Simulation summary

Sr4Ir6O19 (I23) by r2SCAN => net magnetic moment 0.00 μB/atom
La2ZrSe5 (Pnma) by r²SCAN+rVV10 => net magnetic moment 0.00 μB/atom
Lu2Re3Si5 (P4/mnc) by r2SCAN => net magnetic moment 0.00 μB/atom
CaIn2Se4 (Cccm) by r²SCAN+rVV10 => net magnetic moment 0.00 μB/atom